formula & space group & system & method & remark & energy relative to the R-3 structure [meV/atom] \\
\hline
S & Pnnm & - & PET-OMAD-S+D3(BJ) (machine-learned potential) & - & 10.25 \\
ferroelectric LN & R3c, #161 & initial symmetry: Cc (No. 9) & SevenNet-l3i5+D3(BJ) (machine-learned potential) & - & -26.97 \\
BC8 carbon & - & - & rSCAN & doubtful: it includes the strain energy of another functional's geometry & -132.5 \\